{"compound": "intermetallic Rh8PdPt2", "space_group": "C2/m", "method": "r²SCAN", "hyperbolic bandwidth [eV]": 0.00, "average interband dielectric loss factor ε″ over the 800–2500 nm band": 74}
{"compound": "Mg8Cu2Au", "space_group": "C2/m", "method": "r²SCAN", "optical reflectivity R at 450 nm [%]": 79, "optical reflectivity R at 550 nm [%]": 80, "optical reflectivity R at 633 nm [%]": 83, "optical reflectivity R at 650 nm [%]": 82}
{"compound": "Mn3FeNb8O24", "space_group": "P2", "method": "r²SCAN+U", "net magnetization [T]": 0.028}
{"compound": "Ru4Ir3", "space_group": "P63/m", "method": "r²SCAN", "interband part of Im ε(ω) at a photon energy of 3 eV": 30, "interband part of Im ε(ω) at a photon energy of 5 eV": 8.7}
{"compound": "intermetallic Ca2In3Ga", "space_group": "P3m1", "method": "r²SCAN", "average Bader charge of Ca [e]": 1.34, "average Bader charge of In [e]": -0.64, "average Bader charge of Ga [e]": -0.75}
{"compound": "C6H8Br2O2S", "space_group": "P-1", "method": "r²SCAN+rVV10", "electron effective mass mn* (density of states) [m_0]": 3.9, "CB effective density of states at 300 K [per cm³]": 1.9e+20, "gap to the next-higher conduction band [eV]": 0.00, "effective mass of a hole (m*h) [m_0]": 1.9, "hole DOS effective mass [m_0]": 4.2, "effective density of states at the valence band edge at 300 K [per cm³]": 2.2e+20}
{"compound": "C3H3F3N4", "space_group": "P21/c", "method": "r²SCAN+rVV10", "electron mass 3° off the c-axis [m_0]": 2.2, "b-axis electron effective mass [m_0]": 8.6, "electron effective mass at 3° from the normal to the bc plane [m_0]": 28}
{"compound": "TaNi2Ir", "space_group": "Cmcm", "method": "r²SCAN", "interband part of Im ε(ω) at a photon energy of 3 eV": 25, "interband part of Im ε(ω) at a photon energy of 5 eV": 11}